{"compound": "Cr2CAs", "space_group": "R-3m", "method": "DFT (r2SCAN)", "volume-specific absorption cross-section σ_abs/V of a small sphere in H₂O (400–700 nm) [μm²/μm³]": 12, "volume-specific absorption cross-section σ_abs/V of a small sphere in H₂O (700–1350 nm) [μm²/μm³]": 3.4}
{"compound": "EuB2H6", "space_group": "C2/m", "method": "DFT (r2SCAN)", "total magnetic moment per atom [μB/atom]": 0.78}
{"compound": "iridium disulphide", "space_group": "C2/m", "method": "DFT (r2SCAN)", "average volume of iridium atoms by Bader partitioning [Å³]": 15.6, "average volume of sulfur atoms by Bader partitioning [Å³]": 17.2}
{"compound": "MnP2O8", "space_group": "C2/c", "method": "r²SCAN+U", "average volume of manganese atoms by Bader partitioning [Å³]": 6.4, "average volume of phosphorus atoms by Bader partitioning [Å³]": 2.8, "average volume of oxygen atoms by Bader partitioning [Å³]": 14.7}